Q: What does LDA give for WNbSi4 [C2/m]?
A: The mean density of states in a window of roughly ±0.4 eV centred on E_F is 0.269 states/eV per atom.

Q: What does PBE give for the (1 0 0) face of NiFe [C2/m] (slab thickness = 12.3 Å)?
A: The surface energy is 2.02 J m⁻².

Q: What does HSE06 give for a sheet of Hf3TiS8 [P2/m] (1 layer)?
A: The calculated direct gap E_g,dir is 1.640 eV.

Task: estimate the PBEsol+D3(BJ) result for a two-dimensional crystal of ordered InSe0.5S0.5 [P3m1] (layer count 3).
Answer: calculated energy gap 0.82 eV

Task: estimate the LDA result for ordered K1.5Na0.5Te [P-4m2] (remark: doubtful).
Answer: m_h* (harmonic average over directions) 2.520 m_0

Q: What does PBEsol give for Rb4Au7Sn2 [R-3m]?
A: The mean density of states in a window of roughly ±0.4 eV centred on E_F is 0.253 states/eV per atom.

Task: estimate the PBE+D3(BJ) result for a Sn substitutional on Al (Sn_Al) (site 1 of 3) in ordered In0.5Al1.5O3 [R3] (site fraction 1/12).
Answer: ΔE_sub 6.23 eV

Task: estimate the r2SCANh result for a two-dimensional crystal of GeSb2Se2Te2 [R3m] (thickness 1 layer) (remark: doubtful).
Answer: E_vac − E_CBM 3.81 eV

Task: estimate the PET-OMat-S (machine-learned potential) result for the (11-20) face of AlBAs2 [R3m] (slab thickness = 7.4 Å).
Answer: surface energy 0.55 J m⁻²

Q: What does HSE06 give for ordered W0.5Mo0.5SeTe [P3m1]?
A: The calculated largest eigenvalue gap in the neighborhood of the Fermi level is 0.710 eV and the calculated energy gap between occupied and unoccupied states is 0.710 eV.

Task: estimate the r2SCAN+D3(BJ) result for a two-dimensional crystal of 2H-SnS2 (layer count 4).
Answer: m_h* (harmonic average over directions) 2.295 m_0

Task: estimate the PW91 result for HfNbCN [P3m1] (remark: doubtful: it includes the strain energy of another functional's geometry).
Answer: formation enthalpy -1.21 eV per atom

Task: estimate the PBEsol result for the (0 1 0) face of ordered W0.2Mo0.8 [Fmmm] (slab thickness = 8.9 Å).
Answer: average nearest-neighbor distance ⟨d_NN⟩ 2.645 Å, film thickness measured between the outermost atomic centers 6.528 Å and closest atom–atom distance 2.636 Å

Q: What does WC give for a neutral Si antisite on the Sn site (Si_Sn) (site 3 of 3) in ordered Sn0.25Si0.75 [R3] (24-atom cell, Si-rich growth conditions) (remark: doubtful: it includes the strain energy of another functional's geometry)?
A: The energy of formation is 0.58 eV.

Q: What does r2SCAN+SOC give for a (0001) slab of Ag (t ≈ 7 Å, outermost Ag atoms replaced with Pd)?
A: The workfunction is 5.26 eV.

Q: What does PBE+D3(BJ) give for CdGeI4 [Pm]?
A: The mean spacing of neighbouring layers is 6.862 Å.